With r2SCAN+U, we obtain for orthorhombic FeCaO3 a net spin moment of 0.8 Bohr magnetons per atom.